Sc2NiF10 (space group C2/m, no. 12); r2SCAN; theoretical electronic band gap: 1.14 eV
alpha-PbO2-type SnO2; r2SCAN+rVV10; magnetic moment: 0.00 μ_B/atom